Computed values

Calculations on the etch step (*O)SiF3 + HF(g) → *OH + SiF4(g) (HF breaking the last Si-O back bond; once the site has reacted with 2 HF) on amorphous SiO2 with 4.1 F per nm² (at the Si that starts bonded to F at 1.56, F at 1.57, F at 1.57 and O at 1.60 Å, whose 1.60 Å bond breaks, 1.45 nm² cell) with r2SCAN+rVV10 (remark: this method missed its lab check on barriers; one patch of a glass that a learned potential made; one site of one small amorphous model; the surface is metastable, as it has a lower form) yield an activation energy E_a with respect to the adsorbed reactant state of 1.01 eV, a relative TS energy (separated reactants = 0) of 0.60 eV and a backward barrier from the surface-bound products of 1.02 eV.